First-principles data

Task: estimate the ωB97M-V//ωB97X-D3(BJ) result for electron ionization of gaseous RuH₂(CO) with neutral loss of RuH₂ to leave CO⁺ and 2 free electrons (remark: not checked against measurements).
Answer: thermochemical threshold energy at 0 K 16.41 eV

Task: estimate the B2GP-PLYP-D3(BJ)//ωB97X-D3(BJ) result for the electron-induced fragmentation of a free SiCl₃(OSiH₃) molecule into SiCl₃ + SiH₃O⁺ + 2e⁻ with the ion in a rearranged structure (remark: not checked against measurements).
Answer: thermochemical threshold energy at 0 K 11.93 eV

Task: estimate the B2GP-PLYP-D3(BJ)//ωB97X-D3(BJ) result for the gas-phase dissociative electron attachment e⁻ + TiF(OH) → Ti(OH) + F⁻ (remark: not checked against measurements; a ground state's spin is unsure).
Answer: thermochemical threshold energy at 0 K 3.30 eV

Q: What does B2GP-PLYP-D3(BJ)//ωB97X-D3(BJ) give for the gas-phase ion-pair formation e⁻ + c-C3F6O → C3F5O⁺ (SMILES FC(F)(F)[C]1OC1(F)F) (rearranged) + F⁻ + e⁻ (parent molecule: hexafluoropropylene oxide) (remark: not checked against measurements)?
A: The thermochemical threshold energy at 0 K is 9.94 eV.

Q: What does PBE0-D3(BJ)//ωB97X-D3(BJ) give for the gas-phase dissociative electron attachment e⁻ + GaFBr → GaBr + F⁻ (remark: not checked against measurements)?
A: The thermochemical threshold energy at 0 K is -0.11 eV.

Q: What does PBE0-D3(BJ)//ωB97X-D3(BJ) give for electron ionization of gaseous Ru(C₄H₆)(CO)₃ with neutral loss of Ru(C₄H₆)(CO)₂ to leave CO⁺ and 2 free electrons (ligand: butadiene) (remark: not checked against measurements)?
A: The thermochemical threshold energy at 0 K is 15.80 eV.

Task: estimate the ωB97M-V//ωB97X-D3(BJ) result for the gas-phase dissociative electron attachment e⁻ + Ru(EtCp)Et → Ru(EtCp) + C2H5⁻ (remark: not checked against measurements).
Answer: thermochemical threshold energy at 0 K 3.37 eV

Q: What does ωB97M-V//ωB97X-D3(BJ) give for the gas-phase DEA pathway of Zr(OH)₂ with Zr(OH)⁻ as the ionic fragment and OH as the neutral fragment (remark: not checked against measurements; a ground state's spin is unsure)?
A: The thermochemical threshold energy at 0 K is 4.88 eV.

Task: estimate the B2GP-PLYP-D3(BJ)//ωB97X-D3(BJ) result for the gas-phase dissociative ionization e⁻ + AlH(OtBu) → AlH⁺ + OtBu + 2 e⁻ (remark: not checked against measurements).
Answer: thermochemical threshold energy at 0 K 11.72 eV

Task: estimate the CCSD(T)//ωB97X-D3(BJ) result for the gas-phase ion-pair formation e⁻ + Se(iPr)Cl → SeCl⁻ + iPr⁺ + e⁻ (remark: not checked against measurements).
Answer: thermochemical threshold energy at 0 K 7.57 eV

Q: What does B2GP-PLYP-D3(BJ)//ωB97X-D3(BJ) give for the gas-phase dissociative ionization e⁻ + iPrNH2 → (CH3)2CNH2 + H⁺ + 2 e⁻ (parent molecule: isopropylamine) (remark: this method's mean absolute error is over its lab check's limit)?
A: The thermochemical threshold energy at 0 K is 17.30 eV.

Task: estimate the CCSD(T)//ωB97X-D3(BJ) result for the reaction InFI(g) + e⁻ → InF⁻(g) + I(g) (remark: not checked against measurements).
Answer: thermochemical threshold energy at 0 K 0.42 eV